Ge2SbGaTe5 (space group P3m1), P3m1 configuration, 40% heteroatomic pairs by GGA-PBE -> density of states within about 0.4 eV of the Fermi level 0.342 states/eV per atom
Ag2InScO4 (space group P-3m1), +1% biaxial strain in the (0001) plane by HSEsol -> calculated band gap 2.14 eV
Li2Sc2SiGe3O12 (space group P1) by PBE0 -> calculated band gap 6.44 eV
Ca2BaSb2 (space group P-3m1), lattice fixed to that of BaCa2Bi2 by GW (G0W0@PBE) -> calculated smallest direct gap 2.349 eV
LiAu3MnBe3 (space group R3) by PET-OMat-S (machine-learned potential) -> volume 13.4 Å³ per atom
TaSiC2 (space group P63mc) by PBE+SOC -> density of states within about 0.2 eV of the Fermi level 0.343 states/eV per atom
cubic spinel In2ZnO4 by PBE0@PBE -> calculated band gap 3.59 eV
Al3Pt2 (space group P63/mmc) by GGA-PBE -> density 8.977 g/cm³, mean distance to the nearest neighbour 2.535 Å, lattice constant a 3.967 Å, lattice constant c 12.79 Å, mean distance from the Al site to its first shell of neighbours 2.592 Å [observed: Al3Pt2 (phase not stated): density = 9.862 g/cm³ (phase stable below 1794 K, X-ray)]